| Crystal | Space group | Case | Functional | Surface energy [J/m²] |
|---|---|---|---|---|
| IrRh2Ni2Al5 (110) | P4/mmm | film 6.2 angstroms in thickness | PET-OMat-S (machine-learned potential) | 1.63 |
| Pd8Al (001) | I4/mmm | film 5.8 angstroms in thickness | MEAM (force field) | 1.75 |